Simulation summary

- GaAl4AsSb4 (Imm2), (100) surface, 8.6 Å film: HSE06 hybrid DFT theoretical band gap 1.40 eV
- ruthenium zinc silicide Ru$_6$ZnSi$_5$ (No. 12), neutral zinc on the silicon site (site 2 of 3), 24-atom simulation cell, with respect to the elemental phases: HSE06 hybrid DFT (remark: doubtful: it includes the strain energy of another functional's geometry) formation energy 1.39 eV
- PtPdNi$_2$SiGe$_3$ (No. 6): MACE-MPA-0 (machine-learned potential) transverse speed of sound in a polycrystal 2.375 km/s, elastic Debye temperature 323.2 K
- indium gallium telluride InGa$_2$Te$_4$ (No. 121), (101) facet, t$_{film}$ = 10.9 Å: PET-OMAD-S (machine-learned potential) surface energy 0.27 J/m2